1. interstitial O in amorphous In-Ga-Zn oxide (In:Ga:Zn = 5:1:3), at a site where it rests at charge 0 as a peroxide ion, with O bonded to Ga at 1.87 Å, In at 2.20 Å, and O bonded to Zn at 1.98 Å, Zn at 2.07 Å: r2SCAN meta-GGA (remark: a learned potential made the glass; not checked against measurements, and a related check on crystals missed; a single hole may be bound too weakly; one site in one model) charge-state transition level (−/0) under the CBM 0.43 eV, charge-state transition level (2−/−) under the CBM 0.41 eV, charge-state transition level (−/0) referenced to the VBM 0.65 eV, charge-state transition level (2−/−) referenced to the VBM 0.66 eV
2. Ge, C in an interstitial position: r2SCAN with HSE06 band edges (remark: an unsure finite-size correction; a lower state may be missing; a charge may not be stable; this method missed its lab check on levels) zero-phonon line energy E_ZPL for capture of an electron by the defect with charge +1 0.41 eV
3. loss of Cl⁻ from gaseous SrCl⁻ leaving a neutral Sr atom: ωB97M-V//ωB97X-D3(BJ) (remark: not checked against measurements) ΔE_diss(0 K) 1.74 eV
4. Si(CH3)3(N(C(CH3)(NCH3))(CH3)) adsorbed on Ir(111): rev-vdW-DF2 (remark: this method missed its lab check on binding energies) free energy of adsorption with harmonic vibrational contributions at 200 °C and 10 Pa -0.20 eV, free energy of adsorption with harmonic vibrational contributions at 300 °C and 10 Pa 0.17 eV, free energy of adsorption with harmonic vibrational contributions at 400 °C and 10 Pa 0.54 eV
5. the reaction ScHCl2* → ScCl2* + H* on Al/Sc-terminated Al3Sc(111): optB88-vdW//rev-vdW-DF2 (remark: the same calculation in rev-vdW-DF2 missed its lab check) activation energy from the adsorbed reactant 0.21 eV
6. mixed H/Cl-terminated Si(111), made from the one-H-per-top-Si-atom surface by replacing 5.2 H per nm² with Cl, 1.15 nm² cell: rev-vdW-DF2//r2SCAN+rVV10 (remark: r2SCAN+rVV10 missed its lab check on level shifts) vacuum level shift relative to the unmodified surface, referenced to the electrostatic potential deep in the slab 0.86 eV
7. single gas-phase pair of neutral As and Au atoms, lowest electronic state found: scalar-relativistic r2SCAN splitting between the two lowest-energy electron configurations found (R = 1.5 Å) 0.99 eV
8. indium zinc oxide (amorphous, 1 In per 3 Zn), O atom (bonded to 2 In and 2 Zn at 1.92 to 2.18 Å) (the lower in coupling of 2 such), defect-free, quenched sample 1: r2SCAN meta-GGA (remark: such values missed their lab check; a learned potential made the glass; the sign means little, as η is near 1) ¹⁷O NMR quadrupolar coupling parameter C_Q 0.96 MHz, EFG asymmetry parameter η 0.91
9. single Ru adatom on a MoS2 monolayer: DFT (PBEsol) (remark: the same calculation in r2SCAN+rVV10 missed its lab check on barriers) activation energy for adatom hopping along the easiest direction 1.028 eV
10. the gas-phase ion-pair formation e⁻ + CF2ClBr → CF2Cl⁺ + Br⁻ + e⁻: B2GP-PLYP-D3(BJ)//ωB97X-D3(BJ) (remark: not checked against measurements) 0 K thermochemical threshold energy 7.92 eV
11. reaction Mo((CH3)3CN)(N(CH3)2)2* → Mo(N(CH3)2)2* + (CH3)3CN* on Mo(110): rev-vdW-DF2 (remark: this method missed its lab check; the saddle has no imaginary mode on a rigid slab) activation energy from the adsorbed reactant 0.72 eV
12. anatase TiO2 with 1 Mg for Ti and 1 W for Ti in 8 formula units, lowest arrangement found, stress-free, space group P-42m, the ideal anatase cell's axes a ≤ b: DFT-LDA (remark: the same calculation in r2SCAN+rVV10 missed its lab check) frequency of the soft mode polarized along a 219 1/cm, frequency of the soft mode polarized along b 219 1/cm, wavenumber of the soft transverse optical phonon polarised along c 355 1/cm, proportion of the ionic dielectric response along a arising from the soft phonon 0.19, fractional soft-mode contribution to ε_ion along b 0.19, soft-mode fraction of the ionic dielectric constant along c 0.63
13. amorphous phase of In-Ga-Zn-O with 2:2:1 cation stoichiometry, Zn atom (bonded to 4 O; 2.93 Å from the defect) at interstitial H (charge +1; as a hydroxyl; nearest metals Ga at 2.3 Å, Zn at 2.5 Å, Zn at 2.9 Å, In at 3.0 Å and In at 3.1 Å): r2SCAN meta-GGA (remark: such values missed their lab check; a learned potential made the glass; the sign means little, as η is near 1) C_Q(⁶⁷Zn) 13.8 MHz, EFG asymmetry parameter η 0.96
14. fragmentation of adsorbed Nb(CH3)2Cl into Nb(CH3)Cl and CH3 adspecies on Si-terminated NbSi2(10-12): harmonic transition-state theory on RPBE//rev-vdW-DF2 log10(k_rev/s⁻¹) at 300 °C, per site at unit coverages 2.8
15. TiSi in Pnma, C at a vacancy trap on the Ti sublattice, C next to 2 Si and 3 Ti: r2SCAN+rVV10 on rescaled r2SCAN geometries (remark: not checked against measurements) binding energy Eb between the vacancy and the C interstitial (zero-point vibrations omitted, positive if binding is favourable) 0.50 eV, C–vacancy binding energy (relative to interstitial C, positive for attraction, with r2SCAN ZPE correction) 0.50 eV
16. CNH_ad → CN_ad + H_ad on IrSi (011) (Si-terminated, axes b < a < c): optB88-vdW//rev-vdW-DF2 (remark: the same calculation in rev-vdW-DF2 missed its lab check) activation energy from the adsorbed reactant 1.33 eV
17. one Ru atom on free-standing monolayer 1H-MoS2 with one S vacancy in the upper face: rev-vdW-DF2 on r2SCAN+rVV10 geometries (remark: the same calculation in r2SCAN+rVV10 missed its lab check) binding energy at the global-minimum site with respect to the free atom, positive if bound 4.99 eV, transition-state energy for penetration relative to the free atom -1.19 eV, energy relative to an adatom on the pristine sheet at its deepest site -1.79 eV, energy difference between the penetration transition state and an adatom on the pristine sheet, positive if the transition state is higher 2.00 eV
18. HfO2 in Pca21, Ru on Hf's site: r2SCAN meta-GGA nearest-neighbour Ru–O distance, charge state -4 2.02 Å, displacement of Ru from the lattice site in charge state -4 1.00 Å
19. the gas-phase dissociation CdMe2 → CdMe + CH3: ωB97M-V//ωB97X-D3(BJ) (remark: not checked against measurements) ΔE_diss(0 K) 2.75 eV
20. single gas-phase pair of neutral Na and Co atoms, lowest electronic state found, classical scattering by the repulsive part of the potential, Na striking Co at rest, by laboratory energy: scalar-relativistic r2SCAN (remark: not checked against measurements) nuclear stopping cross section at 139 eV 150 eV Å², nuclear stopping cross section at 417 eV 256 eV Å², nuclear stopping cross section at 1390 eV 401 eV Å², nuclear stopping cross section at 4170 eV 557 eV Å²
21. second transition state in the aqueous cleavage of the Sn-O bond of Sn(OH)3-OIn(OH)2(H2O) (a cluster model of an oxide of In, Ga, Zn or Sn, such as IGZO or ITO) by H2O2 (keeping its O-O bond), 3 further explicit waters, etchant at 1 mol/L, a path on which the metal first binds the new group; at this point: H transfer: B3LYP-D4/C-PCM Sn–O distance to the leaving group 2.145 Å, abs(ν_imag) 413 1/cm
22. a single Au adatom on bare TiN(111), ending in Ti: RPBE (remark: the same calculation in r2SCAN+rVV10 missed its lab check on metal adatoms; the program warned about an electronic state; the slab's magnetism may be an artefact) adatom adsorption energy, E_ads = E(slab+atom) − E(slab) − E(atom) -3.587 eV
23. a free-standing (001) film of 4 cation layers cut from tetragonal (P42/nmc) Hf0.5Zr0.5O2, indexed on a 3.6 × 3.6 × 5.2 Å cell, Hf and Zr in alternate planes, bare: r2SCAN+rVV10 (remark: not checked against measurements; it may have no barrier to the lower form; only metastable) effective CN in cation plane 1, numbered from the surface inward and averaged over both faces 4.6, effective CN in cation plane 2, numbered from the surface inward and averaged over both faces 5.5
24. wurtzite-structure Al0.67Sc0.33N containing 4.17 at.% magnesium and 4.17 at.% silicon relative to total cations, stress-free, one quasi-random Al28Sc16Si2Mg2N48 cell, single domain: HSE06 hybrid DFT (remark: not checked against measurements) C11 308 GPa, C12 145 GPa, C13 132 GPa, C33 205 GPa, C44 101 GPa
25. the second transition state in the aqueous cleavage of the Si-F bond of Si(SiH3)3-F (a cluster model of silicon after a halogen's etch) by H3PO4, 3 further explicit waters, etchant at 1 mol/L, associative path; at this point: Si-F breaks and H transfer: B3LYP-D4/C-PCM Si–F distance to the leaving group 2.224 Å, abs(ν_imag) 92 1/cm
26. near-interface C dangling bond backed by three Si, SiO2 on the polar faces of 4H-SiC, model 3, 0.9 Å into the 4H-SiC from interface 2, the C face, (000-1), of 4H-SiC against SiO2: HSE06 hybrid DFT (remark: one site in one model; one charge is only metastable; this method failed its lab check) Fermi level above the 4H-SiC VBM at which charge states +1 and 0 have equal formation energy -0.23 eV
27. amorphous SiO2 with a free OH density of 1.4 nm⁻², etch step (*O)3SiF + HCl(g) → (*O)2SiClF + *OH (HCl breaking the Si-O back bond), at the Si that starts bonded to F at 1.58, O at 1.63, O at 1.63 and O at 1.65 Å, whose 1.65 Å bond breaks, 1.45 nm² cell: transition-state theory on RPBE//r2SCAN+rVV10 (remark: r2SCAN+rVV10 missed its lab check on barriers; one patch of a glass that a learned potential made; one site of one small amorphous model; other bonds change too; the surface is metastable, as it has a lower form) log10 of the rate of passage through the TS in s⁻¹ per free site from the gas-phase reactant at 1 Torr and 25 °C -22.6, log10 of the rate of passage through the TS in s⁻¹ per free site from the gas-phase reactant at 1 Torr and 250 °C -12.0, log10 of the rate of passage through the TS in s⁻¹ per free site from the gas-phase reactant at 1 Torr and 600 °C -6.2
28. 4H-SiC, H–H defect pair (H_i–H_i), 4H polytype, charge 0, C3v symmetry, local vibrational mode: the 3rd highest of 3, mainly a rattling of the whole H2 molecule: PBEsol at r2SCAN's lattice wave number within the harmonic approximation 978 1/cm
29. antipolar Pbca phase of HfO2 with La substituted on 12.5% of the cation sites and 3.12% of the O sites vacant for charge compensation, stress-free, one quasi-random Hf28La4O62 cell: DFT-LDA (remark: not checked against measurements) shortest lattice parameter of the pseudocubic cell 5.012 Å, intermediate pseudocubic lattice parameter 5.094 Å, longest pseudocubic lattice constant 5.225 Å
30. amorphous phase of In-Ga-Zn-O with 4:2:3 cation stoichiometry, O atom (bonded to 2 In and 1 Ga at 1.79 to 2.17 Å), defect-free, quenched sample 5: LAK on r2SCAN geometries (remark: such values missed their lab check; a learned potential made the glass) ¹⁷O NMR quadrupolar coupling parameter C_Q 5.08 MHz
31. La on Hf's site in a stack of monoclinic HfO2(001) between Ti3AlC(001) electrodes, 2.8 Å from the electrode's outer plane at interface 1, at a site bonded to 6 O, 7.5×10¹³ per cm²: HSE06 hybrid DFT (remark: one site in one model; run without spin) number of electrons transferred from the defect to the electrode (Bader) -0.08, charge state of the La atom by Bader charge partitioning 2.09 e
32. +2 charge state of the peroxide created when holes self-trap in amorphous 3:1:1 In-Ga-Zn oxide, on atoms within a few Å of an O site at the top of the valence band, originally bonded to Zn at 1.87 Å, Ga at 1.92 Å, In at 2.03 Å, Fermi level at the conduction band minimum, against the perfect film: r2SCAN meta-GGA (remark: a learned potential made the glass; not checked against measurements, and a related check on crystals missed; one site in one model; the holes would rather be in the valence band) formation energy of the defect in the +2 charge state 1.85 eV